First-principles data

2H-molybdenum(IV) sulfide, Re–vacancy complex (Re(Mo)–v(S)), polytype 2H, measured unit-cell dimensions, charge q = +1 | r²SCAN (remark: such values missed their lab check, which had only other elements) | initial-state S 2p binding-energy shift from the perfect crystal (mean over 2 atoms 4.0 Å from the defect's centre, the lower in value of 2 sorts there) 0.40 eV | initial-state S 2p binding-energy shift from the perfect crystal (one atom 4.0 Å from the defect's centre, the higher in value of 2 sorts there) 0.51 eV | initial-state Mo 3d binding-energy shift from the perfect crystal (one atom 4.0 Å from the defect's centre) 0.40 eV | initial-state Mo 3d binding-energy shift from the perfect crystal (one atom 4.1 Å from the defect's centre) 0.39 eV